First-principles data

1. Ga3AlP2As2 [P-4m2], Be substituting for Al, 1 in 4: MACE-MPA-0 (machine-learned potential) ΔE_sub 0.7 eV
2. Mg-Pd-Sn compound Mg5Pd6Sn [P2/m], Zn at the Pd position (next to 7 Mg, 6 Pd and 1 Sn), sublattice concentration 1/12: DFT-HSE06 (remark: doubtful: it includes the strain energy of another functional's geometry) ΔE_sub 1.5 eV
3. Hf4MoC3N2 [R-3m], O at the N position, sublattice concentration 1/6: MS-PBEl (remark: doubtful: it includes the strain energy of another functional's geometry) ΔE_sub -1.6 eV
4. HfZr3Se6Te2 [P3m1], Bi at the Se position (site 2 of 6), sublattice concentration 1/18: r2SCAN+D3(BJ) ΔE_sub 2.9 eV
5. wurtzite-stannite Cu2ZnSnS4, Ta at the Sn position, sublattice concentration 1/4: r2SCAN+rVV10 (remark: doubtful: it includes the strain energy of another functional's geometry) ΔE_sub -0.5 eV
6. RbNaZnS2 (rubidium sodium zinc sulfide) [C2/c], Cu at the Zn position, sublattice concentration 1/6: MACE-MPA-0 (machine-learned potential) ΔE_sub 1.4 eV
7. Mo-Ni-Cu-Al compound Mo4NiCuAl10 [Pmmm], Zn at the Al position (next to 6 Al, 2 Cu and 4 Mo), sublattice concentration 1/20: SevenNet-0 (machine-learned potential) ΔE_sub 0.5 eV
8. B11 TiAg [P4/nmm], Sb substituting for Ti, 1 in 16: vdW-DF-cx (remark: doubtful: it includes the strain energy of another functional's geometry) ΔE_sub -0.1 eV
9. Zr-Pd-Bi compound Zr6PdBi2 [P31m], Pb at the Bi position, sublattice concentration 1/6: DFT-HSE06 (remark: doubtful: it includes the strain energy of another functional's geometry) ΔE_sub 0.4 eV
10. CaMgGe (calcium magnesium germanide) [P4/nmm], As at the Ge position, sublattice concentration 1/8: DFT-PBEsol ΔE_sub -0.6 eV
11. In6N2P3As [P3m1], Se at the P position (site 1 of 3), sublattice concentration 1/9: DFT (LDA) (remark: doubtful: it includes the strain energy of another functional's geometry) ΔE_sub -0.6 eV
12. NbNi2Si2 [I4/mmm], Al substituting for Ni, 1 in 10: MACE-MPA-0 (machine-learned potential) ΔE_sub 1.2 eV
13. Pb4S3Se [Pmmm], Cl at the Se position, sublattice concentration 1/4: optB88-vdW (remark: doubtful: it includes the strain energy of another functional's geometry) ΔE_sub -0.5 eV
14. Ga6AlP6As [R3m], Hg at the Ga position (site 3 of 6), sublattice concentration 1/18: SevenNet-0 (machine-learned potential) ΔE_sub 1.3 eV
15. Co2AsO4Cl [P2_1/m], Ge at the As position, sublattice concentration 1/4: DFT-PBEsol ΔE_sub -0.8 eV
16. Sr-Zn compound SrZn5 [P6/mmm], Al at the Zn position (6-fold site), sublattice concentration 1/30: DFT-r2SCAN ΔE_sub 0.1 eV